DFT results

Task: estimate the r2SCAN meta-GGA result for Nb$_{2}$Au$_{2}$Hg$_{7}$Pb$_{5}$S$_{4}$ in Pm, #6.
Answer: E$_{f}$ -0.3 eV per atom